crystal & symmetry & system & theory & remark & result \\
\hline
zinc blende ZnO with Cd on 8.33% of the cation sites & - & stress-free, one quasi-random Zn44Cd4O48 cell & r²SCAN+rVV10 & - & volume per cation site 24.00 Å³ \\
CoSi & P213 & free-standing 1.1 nm thick (100) film, 20 atomic layers, both faces Co/Si-terminated and cut 0.87 Å above the next Co/Si layer, with 5.2 O atoms/nm² adsorbed in an ordered layer on the top face & RPBE on rescaled r²SCAN geometries & this method missed its lab check on elements' work functions & work function (mean of the top and bottom faces) 4.76 eV \\
amorphous InGaZnO$_{4}$ with an areal OH density of 6.9 groups/nm² & - & reaction O-H* + O-Mg(C5H5)* → (O)2Mg* + CpH (later ligand exchange; following O-H* + MgCp2 → O-Mg(C5H5)* + CpH; the grafted Mg is bonded to one O and one OH of the surface), 1.16 nm² cell & r²SCAN+rVV10 & not checked against measurements; one patch of a glass that a learned potential made & reaction energy (to the separated products, at the best site found) 0.65 eV \\
beta-trisilicon tetranitride & - & Os$_{\mathrm{Si}}$ center, in its lowest form at each charge & DFT (r2SCAN) & not checked against measurements & lowest principal value of the elastic dipole (positive if it expands the crystal) (charge 0) 4.2 eV; middle principal value of the elastic dipole (positive if it expands the crystal) (charge 0) 14.4 eV; highest principal value of the elastic dipole (positive if it expands the crystal) (charge 0) 15.5 eV \\
antipolar Pbca phase of HfO$_{2}$ with uncompensated oxygen vacancies at 1.56% of the oxygen sites & - & clamped to the polar phase's (111) plane at +2% biaxial strain, in its own lowest orientation, Hf32O63 cell & DFT (LDA) & not checked against measurements & shortest edge of the pseudocubic cell 5.003 Å; middle edge of the pseudocubic cell 5.028 Å; longest edge of the pseudocubic cell 5.220 Å \\
the reaction Al(CH3)F2* → AlF2* + CH3* on Mo(111) & - & - & RPBE//rev-vdW-DF2 & this method puts whole depositions too far uphill & reaction energy (each species adsorbed separately) 0.26 eV \\
amorphous In-Ga-Zn oxide (In:Ga:Zn = 10:1:1) & - & O atom (bonded to 3 In; 2.88 Å from the defect) at an O vacancy holding one H (charge -1; as H on metal; the missing O was bonded to 3 In; nearest metals In at 2.1 Å, In at 2.1 Å, In at 3.1 Å, In at 3.6 Å and Ga at 3.7 Å) & DFT (r2SCAN) & such values missed their lab check; a learned potential made the glass; it may ionize in a larger cell; metals trap two of the electrons, and in HSE06 such forms are almost never as stable as charge +1; includes a lasting rearrangement of the glass & quadrupole coupling C_Q of ¹⁷O 6.20 MHz; field-gradient asymmetry η 0.86 \\
RuAl (ruthenium monoaluminide) & Pm-3m, no. 221 & Li$_{\mathrm{Al}}$ center & DFT (r2SCAN) & - & Bader charge of Li 0.83 e; magnetic moment of Li 0.0 μB; relaxation volume -1.4 Å³; shortest Li-Ru distance 2.58 Å; shortest Li-Al distance 2.97 Å \\
formation of the Ir(PF$_{3}$)$_{2}$⁺/H⁻ ion pair in electron collisions with free IrH(PF$_{3}$)$_{2}$ molecules & - & - & r²SCAN-D4//ωB97X-D3(BJ) & not checked against measurements & thermochemical threshold energy at 0 K 10.05 eV \\
N occupying the oxygen site in a-Ga$_{2}$O$_{3}$ & - & at an O site originally bonded to Ga at 1.83 Å, Ga at 1.93 Å, Ga at 1.95 Å, Fermi level at the conduction band minimum, against ½N2 and ½O2 & DD-PBE0 & a learned potential made the glass; not checked against measurements, and a related check on crystals missed; a single hole may be bound too weakly; one site in one model & formation energy (charge 0) 4.73 eV \\
Si$_{3}$Ge:As (P-4m2, [As] = 7.5×10²⁰ cm⁻³, 6.25% of Ge sites) & - & ordered alloy, periodic array of neutral dopants, at the undoped r2SCAN lattice, no spin-orbit coupling & HSE06 on r²SCAN geometries & not checked against measurements; the sampled k-points may miss some valleys & Fermi level above the conduction band edge 0.459 eV \\
the gas-phase dissociation ZnCl(O2CH) → Zn(O2CH) + Cl & - & - & ωB97M-V//ωB97X-D3(BJ) & not checked against measurements & bond dissociation energy at 0 K 4.41 eV \\
a-HfO$_{2}$ slab with 6.7 surface OH per nm² & - & H2 adsorbed on a full inhibitor layer of 3-hexyne (bound by hexyne + H* → C6H11*; 2.5 per nm²), 1.19 nm² cell & r²SCAN+rVV10 & one patch of a glass that a learned potential made & shortest distance from the molecule's H to the surface's Hf 2.77 Å; net Bader charge of the adsorbed molecule 0.00 e \\
Cl⁺ fragment ion production via e⁻ + Mo(CF$_{3}$)Cl$_{5}$ → Mo(CF$_{3}$)Cl$_{4}$ + Cl⁺ + 2e⁻ in the gas phase & - & - & r²SCAN-D4//ωB97X-D3(BJ) & not checked against measurements & thermochemical threshold energy at 0 K 14.81 eV \\
hydroxylated monoclinic ZrO$_{2}$(-111) with 4.5 bridging OH/nm² & - & reaction O-H* + O-Zr(C5H5)(NMe2)2* → (O)2Zr(C5H5)(NMe2)* + HNMe2 (later ligand exchange; following O-H* + ZrCp(NMe2)3 → O-Zr(C5H5)(NMe2)2* + HNMe2; the grafted Zr is bonded to two O of the surface), 1.33 nm² cell & r²SCAN+rVV10 & may be largely strain & zero-point correction to the reaction energy (to the separated products) -0.05 eV \\
the reactant complex of the gas-phase oxidative addition Rh(CH2CHCH2)(CO) + CH3CH2I → Rh(CH2CHCH2)(C2H5)I(CO) & - & singlet & ωB97M-V//ωB97X-D3(BJ) & not checked against measurements & enthalpy at 298 K relative to the separated reactants -100.6 kJ/mol \\
interstitial H in amorphous In-Ga-Zn-O with an In:Ga:Zn atomic ratio of 1:1:2 & - & 162-atom sample no. 1 & HISS & a learned potential made the glass; the activation energy is too high, to judge by measurements & long-range migration barrier from the deepest site (charge +1) 1.38 eV \\
Rh2Si & Pnma & (111) surface, outer planes as cut: Si/Si/Rh/Rh at depths of 0.0/0.2/0.3/0.5 Å, axes: 5.5 × 3.9 × 7.4 Å & optB88-vdW//rev-vdW-DF2 & not checked against measurements & work function 4.83 eV \\
gas-phase dissociative electron attachment e⁻ + Ti(NMe2)(OH)3 → Ti(OH)3⁻ + NMe2 & - & - & r²SCAN-D4//ωB97X-D3(BJ) & not checked against measurements & thermochemical threshold energy at 0 K 2.96 eV \\
Nb_Si defect in the topmost plane of the Si-terminated (111) surface of CoSi$_{2}$ & - & Nb relaxes off the site & BEEF-vdW on rescaled rev-vdW-DF2 geometries & the same calculation in rev-vdW-DF2 missed its lab check on pure metals; the thin clean slab is slightly more stable with its upper planes slid & substitution energy (Nb taken from solid Nb, Si returned to solid Si) 0.58 eV; segregation energy (from the like site 6.1 Å deep, negative if this site is favored) 0.08 eV \\
diamond cubic elemental silicon & - & Ga$_{\mathrm{Si}}$ center & DD-RSH-CAM & this charge state isn't settled & distance from the Ga atom to its nearest neighbour, Si (charge +1) 2.37 Å; displacement of the Ga atom from the lattice site (charge +1) 0.05 Å \\
amorphous SiO$_{2}$ surface with OH at an areal density of 4.1 nm⁻² & - & C atom (in C16H41HfN4; bonded to 2 H, N and C; C-N 1.49 Å, C-C 1.51 Å; one of 3 alike) of reacted Hf(NEt2)4 (turned into C16H41HfN4 (with H from the slab, on O)), coverage 0.34 per nm² & r²SCAN ΔSCF on r²SCAN+rVV10 geometries & not checked against measurements; one small patch, and a learned potential made the glass; the surface is metastable, as it has a lower form; other products may be lower & core-level C 1s binding-energy shift (relative to C bonded to 2 H, N and C in gaseous Hf(NEt2)4) 0.86 eV; initial-state part of the C 1s shift (relative to C bonded to 2 H, N and C in gaseous Hf(NEt2)4) 1.11 eV; final-state (screening) part of the C 1s shift (relative to C bonded to 2 H, N and C in gaseous Hf(NEt2)4) -0.25 eV \\
Os grown pseudomorphically on monolayer WS$_{2}$ & - & - & DFT-PBEsol & the same calculation in r2SCAN+rVV10 missed its lab check on wetting & energy per atom to add monolayer 1 from the unstrained bulk metal (negative if it wets) 3.98 eV; energy per atom to add monolayer 2 from the unstrained bulk metal 0.49 eV; energy per atom to add monolayer 3 from the unstrained bulk metal 0.85 eV; change in surface energy from the first monolayer, against the bulk metal 7.44 J/m²; binding energy per atom of the first monolayer against free atoms (positive if bound) 5.48 eV \\
Ru(dmpd)2 adsorbed on Ru(0001) & - & dmpd: 2,4-dimethylpentadienyl & detailed balance with unit sticking on r²SCAN+rVV10//rev-vdW-DF2 & the same calculation in rev-vdW-DF2 missed its lab check on binding energies & log10 of the desorption rate constant in s⁻¹ (200 °C) 1.2; log10 of the desorption rate constant in s⁻¹ (300 °C) 4.1; log10 of the desorption rate constant in s⁻¹ (400 °C) 6.1 \\
subsurface hydrogen occupying an interstitial position in Si-terminated tetragonal MoSi$_{2}$(112) & - & the most weakly bound atom of an adsorbed layer of 9.7 H atoms/nm² (8 per cell), with the others left on the surface, most stable site up to 2.15 Å deep & r²SCAN+rVV10 on rescaled rev-vdW-DF2 geometries & the same calculation in rev-vdW-DF2 missed its lab check on pure metals & energy relative to H on the surface 1.16 eV \\
aqueous conversion of [SiO(C2H3NO2)(OH)2]²⁻ (tetrahedral, singlet, ligand bound by 1 O on N) to [Si(C2H3NO2)(OH)4]²⁻ (trigonal bipyramidal, singlet, ligand bound by 1 O on N) & - & balanced by liquid water; ligand, in any protonation state: acetohydroxamate & LC-ωPBE-D3(BJ)/SMD//B3LYP-D4 with no outer waters & not checked against measurements & standard Gibbs energy change at 25 °C 8.6 kJ/mol \\
one Sb atom on defect-free freestanding single-layer 1H-WSe$_{2}$ & - & - & r²SCAN+rVV10 & this method missed its lab check & binding energy (at its deepest site, against the free atom, positive if bound) 0.25 eV; energy relative to the free atom (at the transition state for passing through) 5.26 eV; energy relative to bulk Sb (at its deepest site) 2.54 eV; energy relative to bulk Sb (at the transition state for passing through) 8.05 eV \\
isolated system of two neutral indium atoms & - & lowest electronic state found, head-on collision, by centre-of-mass energy & scalar-relativistic PBE0 & not checked against measurements & distance of closest approach (at 1 eV) 2.151 Å; distance of closest approach (at 3 eV) 2.005 Å; distance of closest approach (at 10 eV) 1.767 Å; distance of closest approach (at 30 eV) 1.514 Å; distance of closest approach (at 100 eV) 1.236 Å; distance of closest approach (at 300 eV) 0.980 Å \\
wz-AlN:Mg,Si with 8.33% Mg and 8.33% Si as percentages of all cation sites & - & (0001) film at -2% biaxial strain, one quasi-random Al40Mg4Si4N48 cell & r²SCAN+rVV10 & this method missed its lab check & optical permittivity perpendicular to c 4.17; optical permittivity along c 4.42 \\
adlayer of TiCp on Si-terminated C49-TiSi2(021) (axes a < c < b) & - & 1.36 nm² cell & rev-vdW-DF2 & - & work function (0.7 per nm²) 4.55 eV; mean Bader charge per adsorbate (0.7 per nm²) 0.80 e; work function (1.5 per nm²) 4.34 eV; mean Bader charge per adsorbate (1.5 per nm²) 0.77 e; work function (2.2 per nm²) 4.21 eV; mean Bader charge per adsorbate (2.2 per nm²) 0.73 e \\
amorphous ternary oxide containing indium and zinc in a mole ratio of 1 to 1 & - & O atom (bonded to 4 In; 2.87 Å from the defect) at an O vacancy holding one H (charge +1; as H on metal; the missing O was bonded to 4 In; nearest metals In at 2.1 Å, In at 2.1 Å, In at 2.4 Å, In at 2.5 Å and In at 3.6 Å) & HSE06 on r²SCAN geometries & such values missed their lab check; a learned potential made the glass & quadrupole coupling C_Q of ¹⁷O 3.55 MHz \\
Ni$_{2}$CaSi & P6$_{3}$/mmc, no. 194 & - & LAK & not checked against measurements & product ρλ of resistivity and mean free path (constant mean free path, along a) 7.55 ×10⁻¹⁶ Ω m²; product ρλ of resistivity and mean free path (constant mean free path, along c) 34.7 ×10⁻¹⁶ Ω m²; product ρλ of resistivity and mean free path (constant mean free path, averaged over directions) 10.2 ×10⁻¹⁶ Ω m² \\